O2 Zr1 (P4₂/nmc), at 5 GPa by GW (G0W0 from PBE) → calculated direct band gap 5.714 eV; vs experimental value: O2 Zr1 (tetragonal, P42/nmc): smallest direct gap 5.87 eV (film, nanostructure, 5 nm layers in Al2O3 nanolaminate, Al2O3 absorption subtracted, optical transmission and reflection)
As2 Ni2 Sr1 (I4/mmm), -1.2% biaxial strain in the (001) plane by PBE → D(E) averaged from about 0.2 eV below to about 0.2 eV above E_F 0.681 states/eV per atom, E_strained − E_unstrained 1.910 meV/atom, average in-plane stress (σ_xx + σ_yy)/2 (tensile > 0) -1.251 GPa